Computed values

the second transition state in the aqueous cleavage of the Al-N bond of AlF2(H2O)-NHAl(OH)2(H2O) (a cluster model of AlN) by F⁻, 3 further explicit waters, etchant at 1 mol/L, a path on which the metal first binds the new group; at this point: Al-N breaks by B3LYP-D4/C-PCM → interatomic distance r(Al-N) for the bond to the departing group 3.167 Å, magnitude of the imaginary wavenumber 108 cm⁻¹